Crystal, Symmetry, System, Method, Remark, net magnetization [μB per atom]
hexagonal AlCrTi4N2 (11-20) surface, P-6m2, 5.9 Å film, LDA, doubtful, 0.10
Ni6CoHf2, -, "(001) slab, about 12 Å thick (on the ordered crystal's own axes), with Pt for the outermost Ni", HSE06, -, 0.44